## Cs2Na3LiAs2 (Pm)
DFT (PBEsol) results
theoretical largest Eg near the Fermi energy: 0.271 eV
theoretical electronic gap between occupied and empty levels: 0.271 eV

## GaSc₃O (P6₃/mmc), (101̄0) facet, 15.8 Å thick
HSEsol results
electronic density of states near the Fermi level (within about 0.2 eV): 0.740 states/eV per atom

## LaCu2SnSb (Cmme), Zn substituting for Cu (5-fold site), 1 in 12
r2SCAN+SOC results
electronic density of states near the Fermi level (within about 0.4 eV): 0.228 states/eV per atom

## PdS (P42/mmc), Se substituting for S, 12.5% Se
r2SCAN meta-GGA results
unit-cell edge length a: 3.521 Å
c-axis lattice parameter: 6.207 Å
average bond length at the dopant site (4 nearest neighbors): 2.397 Å
ΔV_atom/V_atom: 2.027 %

## TiGeO₄ (C2/m), (100) facet, 14.0 Å thick
DFT-LDA results
VBM depth below vacuum: 6.54 eV

## Ga₄InPt₃La₂ (C222), Sn substitutional on Ga (site 1 of 3), 1 of 12 replaced
rev-vdW-DF2 results
electronic density of states near the Fermi level (within about 0.4 eV): 0.524 states/eV per atom

## PdPtFe₃Mn, (110) slab, roughly 8 angstroms thick, using the ordered phase's crystallographic axes, outermost manganese atoms replaced by nickel
HSE06 hybrid DFT results
work function φ: 4.59 eV

## AlZnAg₂Y₄ (R3̄m), (101̄0) facet, 7.3 Å thick
r2SCAN meta-GGA results
average nearest-neighbour interatomic distance: 2.995 Å
slab thickness between the outermost nuclei: 5.876 Å
separation of the closest pair of atoms: 2.858 Å